{"formula": "gas-phase dissociative electron attachment e⁻ + MgH(OMe) → Mg(OMe)⁻ + H", "xc": "PBE0-D3(BJ)//ωB97X-D3(BJ)", "remark": "not checked against measurements", "0 K thermochemical threshold energy [eV]": 1.61}
{"formula": "Ni₁₂Ca₂As₇", "sg": "P6̄, hexagonal", "case": "at the r2SCAN equilibrium geometry", "xc": "LAK + Boltzmann transport with a constant relaxation time", "remark": "the same calculation in r2SCAN missed its lab check on Hall coefficients for a constant mean free path; the mean Hall coefficient's sign depends on the scattering that is assumed; so anisotropic that a polycrystal's value can lie far from the mean", "ordinary RH at 295 K (H ∥ a, low-field limit, negative if electron-like) [×10⁻¹⁰ m³/C]": 2.00, "ordinary Hall coefficient R0 in the low-field limit (T = 295 K, H ∥ c, negative for electrons) [×10⁻¹⁰ m³/C]": -4.07, "directional mean of the ordinary Hall coefficient for ωcτ ≪ 1 at 295 K (RH < 0 for electrons) [×10⁻¹⁰ m³/C]": -0.020}
{"formula": "interstitial hydrogen in an a-ZrO₂ stack contacted on both sides by TiN(001) electrodes, with an O excess of 5.2 nm⁻²", "case": "interface #1, 2.0 Å from the electrode's outermost atomic layer, 8.6×10¹³/cm²", "xc": "GGA-PBEsol", "remark": "one site in one model; its own relaxation would lower it; not checked against measurements", "formation energy at the Fermi energy of the electrode, using the H₂ molecule as the chemical potential reference [eV]": -0.29}
{"formula": "isolated system of one neutral silicon atom and one neutral lutetium atom", "case": "best candidate found for the electronic ground state", "xc": "scalar-relativistic r2SCAN", "highest occupied one-electron energy level at an internuclear separation of 2 Å [eV]": -4.03, "highest occupied one-electron energy level at an internuclear separation of 2.2 Å [eV]": -4.16}
{"formula": "self-trapped holes (a peroxide at charge +2) in amorphous In-Ga-Zn oxide (In:Ga:Zn = 10:1:1)", "case": "on atoms within a few Å of an O site at the top of the valence band, originally bonded to Zn at 1.91 Å, In at 2.09 Å, In at 2.11 Å, Fermi level at the conduction band minimum, against the perfect film", "xc": "r2SCAN meta-GGA", "remark": "a learned potential made the glass; not checked against measurements, and a related check on crystals missed; a single hole may be bound too weakly; one site in one model; a lower form of another sort isn't counted; the holes would rather be in the valence band", "energy required to form the defect in charge state +1 [eV]": 1.18}
{"formula": "CH₃C(CH₃)NH adsorbate on the Co/Si-terminated CoSi(100) facet", "xc": "optB88-vdW//rev-vdW-DF2", "remark": "the same calculation in rev-vdW-DF2 missed its lab check on binding energies", "G_ads (harmonic), 10 Pa, 200 °C [eV]": -0.28, "G_ads (harmonic), 10 Pa, 300 °C [eV]": 0.01, "G_ads (harmonic), 10 Pa, 400 °C [eV]": 0.30}
{"formula": "amorphous In-Ga oxide (In:Ga = 1:1)", "case": "In atom (bonded to 6 O at 2.08 to 2.42 Å), defect-free, quenched sample 4", "xc": "r2SCAN meta-GGA", "remark": "such values missed their lab check, which had only other elements; a learned potential made the glass", "¹¹⁵In quadrupolar coupling constant C_Q [MHz]": -269, "quadrupolar asymmetry": 0.15}
{"formula": "Ta", "sg": "Im-3m", "case": "Cu migration by the interstitial mechanism", "xc": "optB86b-vdW on r2SCAN geometries", "remark": "not checked against measurements", "transition-state solution energy of Cu, highest saddle, vs. elemental bulk Cu [eV]": 3.73}
{"formula": "Cl on O's site in amorphous In-Ga-Zn oxide (In:Ga:Zn = 1:3:6)", "case": "at an O site originally bonded to In at 2.12 Å, Zn at 2.15 Å, In at 2.29 Å, In at 2.41 Å", "xc": "r2SCAN meta-GGA", "remark": "a learned potential made the glass; not checked against measurements; one site in one model; includes a lasting rearrangement of the glass", "(-1/+1) thermodynamic transition level below the conduction band edge [eV]": -0.09}
{"formula": "gaseous Mo(NtBu)Cl2", "case": "name: (tert-butylimido)dichloromolybdenum", "xc": "ωB97M-V//ωB97X-D3(BJ)", "remark": "a ground state's spin is unsure", "energy change on structural relaxation of the anion after vertical electron attachment [eV]": -0.07}
{"formula": "β-phase Si₃N₄(0001) with surface densities of 6.0 nm⁻² for fluorine and 6.0 nm⁻² for NH", "case": "etch step (*N)SiF3 + *Si-F → *N-*Si + SiF4(g), where the two that stay were already bonded before the step (SiF4 leaving, with a neighbour's F; once the site has reacted with 2 HF), 1.50 nm² slab cell", "xc": "RPBE//r2SCAN+rVV10", "remark": "r2SCAN+rVV10 missed its lab check on barriers; a higher saddle may lie on the way; the product is barely a minimum; the saddle covers only part of the step", "backward barrier from the adsorbed product state [eV]": 0.17}
{"formula": "(101) surface of α-cristobalite SiO₂ with a single-silanol density of 4.9 nm⁻²", "case": "etch step (*O)3SiH + HF(g) + H2O(g) → (*O)2SiHF + *OH + H2O(g) (HF breaking the Si-O back bond, with H2O as the proton's relay), A_cell = 1.63 nm²", "xc": "HSE06-D3(BJ)//r2SCAN+rVV10 with a ωB97M-V cluster correction", "remark": "r2SCAN+rVV10 missed its lab check on barriers", "Ea (from the adsorbed state) [eV]": 1.22, "transition-state energy relative to the separated reactants [eV]": -0.03, "backward barrier from the surface-bound products [eV]": 0.40}
{"formula": "homogeneous gas reaction SiHCl₃ + O → SiCl₃ + OH (abstraction by O)", "xc": "ωB97M-V//ωB97X-D3(BJ)", "κ_Eck at 100 °C for the highest-lying TS": 1.4, "κ_Eck at 200 °C for the highest-lying TS": 1.2, "κ_Eck at 300 °C for the highest-lying TS": 1.2, "κ_Eck at 400 °C for the highest-lying TS": 1.1}
{"formula": "gaseous Hf(MeCp)2", "case": "name: bis(methylcyclopentadienyl)hafnium", "xc": "PBE0-D3(BJ)//ωB97X-D3(BJ)", "remark": "the singlet is spin-contaminated, so the true gap is probably about twice this; a ground state's spin is unsure", "ΔE_elec(singlet − triplet) [eV]": 0.06}
{"formula": "Ru adatom on freestanding h-BN (monolayer) with a four-atom pore, made by removing one N and its three neighbours, with all 6 rim atoms replaced by O", "xc": "r2SCAN+rVV10", "remark": "not checked against measurements; the top is a crossing of two electronic states; assumes that the spin changes freely", "Eb for penetration through the sheet, from the landing site [eV]": 0.76}
{"formula": "an extra Na atom in amorphous SiOₓ with x = 1.5", "case": "charge +1, Fermi level at mid-gap, mean over cells' lowest sites", "xc": "r2SCAN+rVV10 on r2SCAN geometries", "remark": "not checked against measurements; the glass is a bond-switching model", "formation energy with μ_Na = E(bulk Na) [eV]": -1.11, "solution energy relative to a free sodium atom [eV]": -2.24}